Formula  Symmetry  Case  Theory  Separation of atomic planes 1 and 2 from the top after relaxation [Å]  Separation of atomic planes 2 and 3 from the top after relaxation [Å]  Separation of atomic planes 3 and 4 from the top after relaxation [Å]
Co  P63/mmc  free-standing 0.79 nm thick (0001) film, 4 atomic layers, with 9.6 F atoms/nm² adsorbed in an ordered layer on the top face  PBEsol  1.942  2.030  1.919